DFT results

## Ru$_{2}$LiKO$_{8}$ in C2/m
DFT-HSE06 results
theoretical smallest direct gap: 1.19 eV

## Tc2O7 in Pbca
DFT-HSE06 results
theoretical smallest direct gap: 3.99 eV
bandgap calculated with spin–orbit coupling (SOC): 3.98 eV